hydroxylated α-Al2O3 (0001) facet with bridge-bonded OH at a surface concentration of 15.3/nm², C atom (in a molecule with no bond to the surface; bonded to 3 H and C; one of 3 alike) of intact adsorbed tBuCOOH, adsorption density 0.73 nm⁻² by r²SCAN ΔSCF on r²SCAN+rVV10 geometries -> binding energy E_b of the carbon 1s level with respect to the vacuum level of the surface without adsorbates (calibrated to one measured line) 289.76 eV
CHCCHCO* → CHCCH* + CO* on Al/Ru-terminated RuAl(110) by RPBE//rev-vdW-DF2 (remark: not checked against measurements) -> reaction energy at infinite separation of the adsorbed species -0.50 eV
W (Im-3m), free-standing 1.12 nm thick (110) film, 5 atomic layers, with 7 H atoms/nm² adsorbed in an ordered layer on the top face, 300 K, current along [1-1-1] by DFT-r2SCAN (remark: not checked against measurements) -> width-normalized ballistic conductance 14.8 G₀/nm, Sharvin conductance per unit area 1.02 ×10¹⁵ S/m², bulk-normalized ballistic conductance per area 1.23, conductivity relative to bulk at the same constant relaxation time 0.798, fraction of the adsorbate-free film's ballistic conductance along the same lattice direction 0.904
fluorinated anatase-phase TiO2(001) with 4.7 nm⁻² terminal F, after adsorbing 0.8 nm⁻² of HF, A = 1.28 nm² per surface cell by r²SCAN+rVV10 (remark: a rebuilt layer, which a real surface needn't reach; from a provisional projection) -> ICOHP_avg,before of retained Ti–O back bonds for surface Ti that ends up bonded to 1 added F -4.55 eV, ICOHP_avg,after of retained Ti–O back bonds for surface Ti coordinated by 1 added F -4.38 eV
the gas-phase protolysis WBr3Cl2 + HCl → WBr2Cl3 + HBr by ωB97M-V//ωB97X-D3(BJ) (remark: this method missed its lab check on activation energies; strong spin-orbit coupling is left out) -> ΔH‡(298 K) relative to separated reactants on the doublet surface 12.1 kJ/mol
single Co atom adsorbed on the Ir(111) surface at 1/4 ML C coverage by r²SCAN+rVV10 (remark: the added element's arrangement is assumed) -> distance to the closest C atom at the transition state for the easiest surface hop 1.92 Å, transition-state height above the clean surface's topmost atom, for the lowest-barrier hop 1.21 Å, Bader charge at the saddle point of the lowest-barrier hop 0.74 e, magnitude of the adatom's Hirshfeld spin moment at the transition state of the lowest-barrier hop 2.14 μ_B
[Ir(SO4)(H2O)5]+ in water, octahedral, singlet, ligand bound by 1 sulfuryl O; ligand, in any protonation state: sulfate by B3LYP-D4/C-PCM with no outer waters -> r(O–H) for the most positive H 0.975 Å, zero-point vibrational energy (ZPVE) 390.1 kJ/mol, iridium coordination number (CN) 6
clean (001) face of TiSi2 in the C54 structure, surface Ti atom (bonded to 8 Si, and to Cl of the adsorbate; 0.1 Å above the adsorbate-free surface's top heavy atom; one of 2 alike) beside reacted SiCl2 (split into Si (on Si and Ti) and 2 × Cl (on Ti)), adsorption density 0.64 nm⁻² by PBEsol ΔSCF on r²SCAN+rVV10 geometries (remark: its lab check passed, but had no case like this; the thin slab distorts; the surface is metastable, as it has a lower form; its calibration, in a metal, may not carry over; other products may be lower) -> Ti 2p3/2 BE (vs. E_F, one-point calibration to experiment) 454.17 eV
In-Ga-Zn oxide (amorphous, 1:4:1 metal atomic ratio), Ga atom (neighbours O at 1.80, 1.86, 1.86 and 1.87 Å; nearest metal Ga at 3.11 Å; 2.56 Å from the defect) at an O vacancy (charge +2; the missing O was bonded to 1 In and 2 Ga; nearest metals Ga at 2.6 Å, In at 2.6 Å, Ga at 2.8 Å, Ga at 3.0 Å and Ga at 3.2 Å) by HSE06 ΔSCF on r²SCAN geometries (remark: not checked against measurements; a learned potential made the glass; without the cell's charged background, about 0.2 eV higher per unit of positive charge) -> XPS chemical shift ΔE_b of the Ga 2p level relative to its mean in the defect-free film 0.07 eV
gaseous SiH(NH2)3, name: triaminosilane by binary-encounter-Bethe (BEB) theory on G0W0 levels//ωB97X-D3(BJ) (remark: not checked against measurements) -> Maxwellian EII rate coefficient at kT_e = 2 eV 3.5e-16 m³/s, Maxwellian EII rate coefficient at kT_e = 3 eV 2.7e-15 m³/s, Maxwellian EII rate coefficient at kT_e = 5 eV 1.7e-14 m³/s, Maxwellian EII rate coefficient at kT_e = 10 eV 8.5e-14 m³/s
N3≡Ga• + NH2 near the polar-face SiO2/Al0.25Ga0.75N interface, 0.6 Å from interface 1 on the Al0.25Ga0.75N side, metal-face Al0.25Ga0.75N(0001) in contact with SiO2 by HISS (remark: one site in one model; a metastable level in HSE06; a lower structure may be missing; the passivant also bonds to other atoms; its depth differs with its charge; the same calculation in HSE06 missed its lab check) -> (+2/+1) charge transition level above the VBM of Al0.25Ga0.75N 1.26 eV, (+1/0) charge transition level above the VBM of Al0.25Ga0.75N 0.73 eV
c-Si, silicon self-interstitial (Si_i), N↑ − N↓ equivalent to 1 μB at q = +1 and 0 μB at q = 0, higher-lying local minimum at q = 0 by HSE06 + one-dimensional multiphonon theory (remark: one charge is never the lowest (negative U); one vibration describes it poorly; from an extrapolated curve; near or past the s-wave limit, so it only shows fast capture; such values missed their lab check badly, and real capture can be far faster) -> electron trapping cross-section at 450 K, direct multiphonon mechanism, trap charge +1 before capture 4.4e-14 cm²
wurtzite GaN (P63mc), Os on Ga's site, charge +2, spin 1/2, about Cs symmetry, nucleus: Os with 4 N at 1.88 to 1.96 Å, part of the defect and with the most spin by DFT-HSE06 (remark: transition-metal guests' couplings missed their lab check; much of the isotropic part may be the PAW potential's error; the PAW potential made test molecules' isotropic parts too large; the orbital term is left out, and may be large; the isotropic part lacks core polarization; in a test radical the isotropic part was over 25% off the all-electron value) -> isotropic part of the ¹⁸⁹Os hyperfine tensor -227 MHz
InGaZnO4 with an amorphous structure, Ga atom (with a share of the trapped electrons; neighbours O at 1.92, 1.93 and 1.97 Å; nearest metal Zn at 2.63 Å; 1.55 Å from the defect) at an O vacancy holding one H (charge -1; as H on metal; the missing O was bonded to 1 In, 2 Ga and 1 Zn; nearest metals Ga at 1.5 Å, Zn at 1.7 Å, In at 2.4 Å, Ga at 2.5 Å and Ga at 2.9 Å) by DFT-r2SCAN (remark: such values missed their lab check; a learned potential made the glass; it may ionize in a larger cell; metals trap two of the electrons, and in HSE06 such forms are almost never as stable as charge +1) -> gallium-71 quadrupolar coupling C_Q 21.7 MHz, EFG asymmetry parameter η 0.74
the reaction SiH2I2* → SiH2I* + I* on Si-terminated tetragonal MoSi2(112) precovered with 1.8 C6H6 per nm², 1.65 nm² cell by harmonic transition-state theory on rev-vdW-DF2 (remark: this method missed its lab check on clean surfaces' barriers; an adsorbed state may be short-lived) -> log10 k_b (s⁻¹ per site, unit coverages) at 300 °C -0.5
excess oxygen atom in a-W36Si14N50, in one cell, at the most stable site, with nearby atoms Si 1.67, W 2.20, W 2.51, W 2.58 Å away, without zero-point energy by PBEsol on rescaled r²SCAN geometries (remark: not checked against measurements; a learned potential made the glass) -> energy of solution per solute atom at the most favorable site with respect to gas-phase triplet O2 -4.07 eV
near-interfacial H_i defect in an a-La2O3/a-HfO2 stack, amorphous HfO2 layer, 5.2 Å away from interface 1, bonded to 1 oxygen when the charge is +1 and to 3 hafnium when it is -1, Fermi level at the top of the valence band of amorphous La2O3, with respect to H2 molecules by DFT-HSE06 (remark: one site in one model; not checked against measurements) -> ΔH_f (q = +1) -2.21 eV, ΔH_f (q = -1) 3.76 eV
the gas-phase protolysis TaH3Cp2 + HCOOH → TaH2(HCOO)Cp2 + H2 by ωB97M-V//ωB97X-D3(BJ) -> Eckart κ(T) for the highest transition state at T = 100 °C 1.3, Eckart κ(T) for the highest transition state at T = 200 °C 1.2, Eckart κ(T) for the highest transition state at T = 300 °C 1.1, Eckart κ(T) for the highest transition state at T = 400 °C 1.1
SiH3SiH2 on Mo(321) with 3.6 preadsorbed N(CH3)2 per nm², lateral cell area: 1.11 nm² by r²SCAN+rVV10//rev-vdW-DF2 (remark: the same calculation in rev-vdW-DF2 missed its lab check on clean surfaces; an adsorbed state may be short-lived) -> E_f (vs. SiH4(g), H2(g)) -1.00 eV
RuCp2 adsorbed on Cu(100), with half a layer of Cl in fourfold hollows (c(2×2)), not dissociated, surface concentration 0.99E14 cm-2 by r²SCAN+rVV10 -> shortest adsorbate-surface H(ads)···Cl(surf) contact (non-bonded) 2.88 Å
cubic C (#227), magnesium-tin pair (Mg_C–Sn_C), charge -1, spin 1/2, about C1 symmetry, nucleus: Mg with 9 C at 1.82 to 2.07 Å and 1 Sn at 2.30 Å, part of the defect, 1.82 Å from the atom with the most spin by PBEsol on HSE06 geometries (remark: the sign means little, as η is near 1) -> ²⁵Mg nuclear quadrupole coupling constant -10.8 MHz
4H-SiC, erbium atom occupying a silicon lattice site (Er_Si), 1×10²⁰ defects per cm³ on Si k sites of the 4H polytype, +1 charge state, 2 unpaired electrons each, excluding scattering by free carriers by r²SCAN + T-matrix and Boltzmann transport (remark: this method missed its lab check on dopants that give free carriers; leaves out scattering by the defect's spin or reorientation; rough, as its electronic state depends on the k-points; sensitive to a small gap between the defect's levels) -> ⟨τ_ph-def⁻¹⟩ at 2 THz (mass difference only) 2.6 ns⁻¹, ⟨τ_ph-def⁻¹⟩ at 3 THz (mass difference only) 27 ns⁻¹, ⟨τ_ph-def⁻¹⟩ at 4 THz (mass difference only) 360 ns⁻¹, ⟨τ_ph-def⁻¹⟩ at 6 THz (mass difference only) 160 ns⁻¹, ⟨τ_ph-def⁻¹⟩ at 8 THz (mass difference only) 64 ns⁻¹, ⟨τ_ph-def⁻¹⟩ at 12 THz (mass difference only) 66 ns⁻¹
monoclinic HfO2, yttrium-lithium pair (Y_Hf–Li_i), charge 0, atom: Y with 7 O at 2.16 to 2.38 Å, part of the defect by PBEsol ΔSCF on r²SCAN geometries (remark: such values missed their lab check, which had only other elements) -> Y 3d BE shift referenced to the yttrium-on-hafnium defect with charge -1 0.31 eV
α-cristobalite SiO2(101) surface with 4.9 single silanol groups per nm², C atom (in C4H11HfO2; bonded to 3 H and C; one of 2 alike) of the adsorbed product of the step O-Hf(OEt)3* → O-HfH(OEt)2* + MeCH=O (earlier: Hf(OEt)4 monomer binds at O-H and loses OEt as EtOH), adsorption density 0.61 nm⁻² by r²SCAN ΔSCF on r²SCAN+rVV10 geometries (remark: its lab check passed, but had no case like this; the product may have lower forms) -> binding energy E_b of the carbon 1s level with respect to the vacuum level of the surface without adsorbates (calibrated to one measured line) 290.31 eV
In-Ga-Zn oxide (amorphous, 10:1:1 metal atomic ratio), In atom (bonded to 5 O at 2.02 to 2.27 Å), quenched structure 6, no defects by r²SCAN with semicore states (remark: such values missed their lab check, which had only other elements; a learned potential made the glass) -> ¹¹⁵In C_Q -109 MHz
metal-ferroelectric-metal stack of (001)-oriented P4mm PbZr0.5Ti0.5O3 and Al(001) electrodes at zero bias, 16 cation planes thick, ending in (Zr,Ti)O2 below and PbO above, ordered alloy, fcc Al strained to fit the film, abrupt single-domain model by r²SCAN+rVV10 (remark: not checked against measurements) -> algebraically smaller principal strain of the electrode made commensurate with the film (compression negative) 0.1 %, max. principal electrode strain for lattice matching to the film (tensile > 0) 0.1 %
near-interfacial V_O defect with one S atom added, a-HfO2 on a-In2O3, a-HfO2 side of interface 1, d = 1.0 Å by HISS (remark: one site in one model; a lower structure may be missing; includes a wider rearrangement of the stack; its depth differs with its charge; not checked against measurements) -> passivation energy referenced to crystalline orthorhombic S8, negative when exothermic, with E_F at mid-gap of amorphous In2O3 -1.29 eV, E_pass for H2S passivation with H2 evolution, negative if exothermic, E_F = midgap of amorphous In2O3 -0.80 eV
aqueous cleavage of the Ge-O bond of Ge(GeH3)(OH)2-OGeH3 (a cluster model of germanium's native oxide) by HF with H3O⁺, explicit solvation by 3 extra waters, 1 molar etchant in preassociated form, associative channel by PBE0-D3(BJ)/SMD//B3LYP-D4 (remark: this method missed its lab check) -> ΔG of the reactant complex vs. separated reactants (25 °C) 11.3 kJ/mol, first transition-state free energy with respect to infinitely separated reactants (germanium–fluorine bond formation and hydrogen transfer, 25 °C) 28.0 kJ/mol, Gibbs free energy of the first intermediate (adduct) relative to the separated reactants at 25 °C 6.3 kJ/mol, Gibbs free energy change from the isolated reactants to the second transition state (hydrogen transfer) at 25 °C 14.4 kJ/mol, relative free energy at 25 °C of the adduct formed as the second intermediate, with the sum of the isolated reactants set to zero 17.6 kJ/mol, G(TS3, Ge-O breaking) − ΣG(isolated reactants) at 25 °C 20.1 kJ/mol
amorphous-phase Hf2Si2O5N2, one N2 molecule, at one cell's bottleneck, in a ring of 1 Hf, 5 Si, 4 N and 2 O atoms, centred 2.15 Å from the nearest atom of the undisturbed glass, closest contact N to O 2.32 Å, at the transition state by r²SCAN+rVV10 (remark: a learned potential made the glass; for the intact gas, which may also react with the glass) -> atoms-in-molecules (AIM) net molecular charge -0.10 e, bond distance within the molecule 1.112 Å, displacement of the most displaced atom of the amorphous host 0.32 Å, glass strain energy 0.70 eV
orthorhombic (Pca2_1) HfO2(001) ferroelectric capacitor with Mo(110) electrodes at zero bias, 8 cation planes thick, bcc Mo strained to fit the film, abrupt single-domain model, polarization counted from cubic fluorite, with 1/2 H added for each outermost cation at its top interface, polarized toward the top interface, at the interface that the polarization points toward by r²SCAN+rVV10 (remark: not checked against measurements) -> number of contacts from film Hf to electrode Mo, normalized by interface area 28.0 per nm², d_min(Hf_film–Mo_electrode) 2.81 Å, average Hf–Mo contact length (Hf in the film, Mo in the electrode) 3.26 Å
C-type Y2O3, aluminum-hydrogen pair (Al_Y–H_i), charge +2, spin 1/2, on the Y site with 6 O at a mean 2.28 Å, about C1 symmetry, nucleus: O with 4 Y at 2.23 to 2.38 Å, 2.75 Å from the atom with the most spin by PBEsol on HSE06 geometries -> isotropic hyperfine interaction with the oxygen-17 nucleus -10.9 MHz, ¹⁷O dipolar hyperfine coupling T (A∥ = a_iso + 2T) -19.9 MHz, net unpaired spin inside the atomic Voronoi polyhedron 0.129 electrons
interstitial H in a non-crystalline In-Ga-Zn mixed oxide (In:Ga:Zn = 4:1:1 by moles of metal), realization no. 4 of the 174-atom cell by DD-PBE0 + transition-state theory with r²SCAN prefactors (remark: a learned potential made the glass; the activation energy is too high, to judge by measurements) -> log10 D_0 (cm²/s), q = +1, 100–400 °C -0.7